We ran GLLB-SC on ZnWO4 (P2/c) (+2% biaxial strain in the (010) plane) and found that its calculated smallest direct gap is 5.032 eV.
When K$_{4}$AuCuAsP (Cm, monoclinic) is calculated with N12, the calculated smallest direct gap is 1.245 eV.